Calculated properties

monoclinic Sr4PbSnS6 (space group C2/m, No. 12) | PBEsol | energy at which optical absorption first reaches 10 per micrometre 1.861 eV | RI at 193 nm 1.557 | extinction coefficient at 193 nm 1.481
Ca3PSb (space group Pmmn) | WC | energy at which optical absorption first reaches 10 per micrometre 1.617 eV | spectral reflectance at 589 nm 41.10 % | RI at 589 nm 4.090 | extinction coefficient at 589 nm 1.367 | RI at 193 nm 1.121 | extinction coefficient at 193 nm 1.777
tetragonal ordered Mg0.2Cd0.4Zn0.4O (space group I-4m2, No. 119), +1.6% (001) biaxial strain | r2SCAN+rVV10 | energy at which optical absorption first reaches 10 per micrometre 2.567 eV | spectral reflectance at 589 nm 13.08 % | RI at 589 nm 2.044 | extinction coefficient at 589 nm 0.374 | RI at 193 nm 1.920 | extinction coefficient at 193 nm 0.560
trigonal ordered Mg2Zn0.5Hg0.5As2 (space group P3m1, No. 156), under uniaxial strain of -4.5% in the [0001] direction, other dimensions fixed | HSEsol | energy at which optical absorption first reaches 10 per micrometre 1.860 eV | spectral reflectance at 589 nm 40.48 % | RI at 589 nm 4.297 | extinction coefficient at 589 nm 0.905 | RI at 193 nm 1.280 | extinction coefficient at 193 nm 2.667
orthorhombic LaCu2BiO2Te2 (space group Cmm2, No. 35) | HSE06 | energy at which optical absorption first reaches 10 per micrometre 2.134 eV | spectral reflectance at 589 nm 35.44 % | RI at 589 nm 3.893 | extinction coefficient at 589 nm 0.421 | RI at 193 nm 2.162 | extinction coefficient at 193 nm 2.403
orthorhombic O (space group Cmcm, No. 63) | rev-vdW-DF2 | energy at which optical absorption first reaches 10 per micrometre 1.249 eV | spectral reflectance at 589 nm 47.62 % | RI at 589 nm 3.253 | extinction coefficient at 589 nm 2.599 | RI at 193 nm 0.268 | extinction coefficient at 193 nm 2.570; vs experiment: O2 (solid): refractive index = 1.25 (4 K)
monoclinic AuCl3 (space group P2_1/c, No. 14), sheared by +3% between the [001] and [010] axes | HSE06+D3(BJ) | energy at which optical absorption first reaches 10 per micrometre 2.812 eV | spectral reflectance at 589 nm 16.81 % | RI at 589 nm 2.390 | extinction coefficient at 589 nm 0.000 | RI at 193 nm 0.923 | extinction coefficient at 193 nm 0.226
orthorhombic CaZrO3 (space group Pnma, No. 62), -0.8% uniaxial strain parallel to [010] | CAM-B3LYP | energy at which optical absorption first reaches 10 per micrometre 9.147 eV | spectral reflectance at 589 nm 8.268 % | RI at 589 nm 1.807 | extinction coefficient at 589 nm 0.000 | RI at 193 nm 1.980 | extinction coefficient at 193 nm 0.000; vs experiment: unstrained CaZrO3 (orthorhombic perovskite, Pnma): refractive index = 2.05 (at 589 nm, least principal value)